* MoO2I adsorbed on the Mo (110) facet: optB88-vdW//rev-vdW-DF2 (remark: the same calculation in rev-vdW-DF2 missed its lab check on binding energies; a bond is so stretched that an adsorbate may be little more than its pieces; some starts fell apart, so it may be short-lived) harmonic free energy of adsorption at 10 Pa (200 °C) -4.70 eV, harmonic free energy of adsorption at 10 Pa (300 °C) -4.39 eV, harmonic free energy of adsorption at 10 Pa (400 °C) -4.08 eV
* cymene adsorbed on Ru(10-11), cymene: p-cymene: optB88-vdW//rev-vdW-DF2 (remark: the same calculation in rev-vdW-DF2 missed its lab check on binding energies) harmonic free energy of adsorption at 10 Pa (200 °C) -1.38 eV, harmonic free energy of adsorption at 10 Pa (300 °C) -1.07 eV, harmonic free energy of adsorption at 10 Pa (400 °C) -0.76 eV
* MoOBr2* on Si-terminated t-MoSi2(112): RPBE//rev-vdW-DF2 (remark: the same calculation in rev-vdW-DF2 missed its lab check on binding energies; some starts fell apart, so it may be short-lived) harmonic free energy of adsorption at 10 Pa (200 °C) -1.21 eV, harmonic free energy of adsorption at 10 Pa (300 °C) -0.90 eV, harmonic free energy of adsorption at 10 Pa (400 °C) -0.60 eV